Calculated properties

According to HISS, a Si dangling bond (backed by two Ge and one Si) near the interface of HfO2/SiO2 on Si0.75Ge0.25(001) strained to Si (0.6 Å into the Si0.75Ge0.25 from interface 4, the lower (001) face of Si0.75Ge0.25 against SiO2, total charge +1, reaction: Si-H + H on an anion → bare Si + H2) (remark: one path at one site in one model; an end point may not be fully relaxed; the path dips below its end; the same calculation in HSE06 missed its lab check) has a FS energy vs. bare neutral DB, H2(g) and a hole at the Si0.75Ge0.25 VB edge of 0.41 eV.